Simulation summary

Compound, Space group, Method, Shear modulus [GPa], Young's modulus [GPa], Poisson ratio, Density [g/cm³], Hydrostatic bulk modulus [GPa], Universal anisotropy index
BaCa3Si10O6N12, P1, r2SCAN, 68.3, 177, 0.30, 3.45, 143, 2.8